DFT results

At the DFT (PBEsol) level, the (001) surface plane of Ca$_3$NiTi$_8$F$_{40}$ (P1) (remark: may be polar) shows a surface energy γ of 0.22 J m⁻².
At the DFT (r2SCAN) level, the (110) surface plane of Mg$_6$GaSn$_2$ (Immm) shows a surface energy γ of 0.60 J m⁻².